First-principles data

According to PBE, KLaO3Pd(100) (C2/m, monoclinic) (6.5 Å thick layer) has a surface formation energy of 0.50 J/m2. At the MACE-MPA-0 (machine-learned potential) level, the (0001) surface of hcp Co (P63/mmc) (7.9 Å film) shows a surface formation energy of 2.27 J/m2. When Co (β (HCP), P63/mmc) is measured, the mean surface energy is 2.1 J/m². At the PBE level, rutile O2Ru(001) (4.6 Å thick layer) (remark: doubtful: it includes the strain energy of another functional's geometry) shows a surface formation energy of 1.97 J/m2. According to rigid-ion Morse (force field), GeO4Si(010) (P21/c, monoclinic) (6.6 Å thick layer) has a surface formation energy of 1.86 J/m2. At the PET-MAD-S 1.6 (machine-learned potential) level, C40 MoSi2(0001) (11.0 Å thick layer) shows a surface formation energy of 1.88 J/m2. At the PBE level, Li2NbO6Sb(11-20) (R-3, rhombohedral) (7.8 Å thick layer) shows a surface formation energy of 1.16 J/m2. According to LDA, the (100) surface of Co3Pd (Imm2) (7.7 Å film) (remark: doubtful: it includes the strain energy of another functional's geometry) has a surface formation energy of 3.00 J/m2. At the PBEsol level, MoN2Zr(11-20) (P-6m2, hexagonal) (4.4 Å thick layer) shows a surface formation energy of 2.48 J/m2. At the r²SCAN+rVV10 level, LaO6Y3(11-20) (P3m1, trigonal) (3.7 Å thick layer) shows a surface formation energy of 1.36 J/m2. According to PET-OMat-S (machine-learned potential), CHf2N(11-20) (R-3m, rhombohedral) (6.4 Å thick layer) has a surface formation energy of 2.85 J/m2. At the RPBE level, Al4As5Ga(100) (Imm2, orthorhombic) (8.1 Å thick layer) (remark: doubtful: it includes the strain energy of another functional's geometry) shows a surface formation energy of 0.61 J/m2. According to PET-OMat-S (machine-learned potential), Mo3Nb2W(010) (Cmm2, orthorhombic) (9.0 Å thick layer) has a surface formation energy of 2.62 J/m2. According to PBE, t-HfO2(100) (5.4 Å thick layer) has a surface formation energy of 1.72 J/m2. According to PBEsol, AgCuIn4(100) (I422, tetragonal) (6.8 Å thick layer) has a surface formation energy of 0.65 J/m2. At the MACE-MPA-0 (machine-learned potential) level, NiPd(11-20) (R-3m, rhombohedral) (5.4 Å thick layer) shows a surface formation energy of 1.67 J/m2. At the BLYP level, δ-NTi(110) (10.5 Å thick layer) (remark: doubtful: it includes the strain energy of another functional's geometry) shows a surface formation energy of 2.24 J/m2.